## Ti$_3$Pd$_7$ [C2/m]
r²SCAN results
shortest nearest-neighbor distance: 2.658 Å

## (0001)-oriented Co$_2$Sn$_3$ surface [P6$_3$/mmc], film 12.6 angstroms in thickness
HISS results
electronic DOS in a window of about ±0.2 eV centered on the Fermi energy: 0.354 states/eV per atom